Nb replacing Hf next to Y replacing Hf (Nb_Hf–Y_Hf) in monoclinic hafnia (space group P21/c) (charge state 0) was studied in r2SCAN, where its Bader charge of O (one atom 0.6 Å from the defect's centre) equals -1.21 e, its Bader charge of O (mean over 2 atoms 2.4 Å from the defect's centre) equals -1.31 e, its Bader charge of O (one atom 2.5 Å from the defect's centre) equals -1.31 e, its Bader charge of O (one atom 2.8 Å from the defect's centre) equals -1.23 e, its Bader charge of O (one atom 2.9 Å from the defect's centre) equals -1.34 e and its Bader charge of O (one atom 3.0 Å from the defect's centre, the lower in value of 2 sorts there) equals -1.36 e.